Simulation summary

anatase (TiO2), vanadium dopant on a Ti site, charge +2, spin 1/2, about C1 symmetry, nucleus: Ti with 6 O at 1.88 to 2.23 Å, 2.23 Å from the atom with the most spin
functional: PBEsol on HSE06 geometries
remark: hardly checked against measurements for such a metal; a lower, rearranged state exists
isotropic ⁴⁷Ti hyperfine coupling a: 1.70 MHz
axial ⁴⁷Ti hyperfine coupling b (A∥ = a + 2b): 0.06 MHz